Within r2SCAN, an O vacancy near the interface of amorphous HfO2 on amorphous In3GaZn2O8 (1.1 Å into the amorphous HfO2 from interface 1, at a site bonded to 2 Hf + 1 Zn) (remark: one site in one model; one charge is only metastable; a lower structure may be missing; the same calculation in HSE06 missed its lab check) is found to have a +2/0 trap level above the valence band edge of amorphous In3GaZn2O8 of 2.01 eV.
V_O near the a-Al2O3/a-In3GaZn2O8 interface (layer: amorphous In3GaZn2O8, distance from interface 1: 2.3 Å, bonded atoms: 2 Ga + 1 Zn) was studied in HSE06 (remark: one site in one model; a metastable level; the glass itself may hold the carrier; not converged with the cell's size; this method missed its lab check), where its +1/0 trap level above the valence band edge of amorphous In3GaZn2O8 equals 2.07 eV, its E_CBM(a-In3GaZn2O8) − ε(+1/0) equals 0.20 eV, its +1/0 trap level above the valence band edge of amorphous Al2O3 equals 1.91 eV and its E_CBM(a-Al2O3) − ε(+1/0) equals 3.53 eV.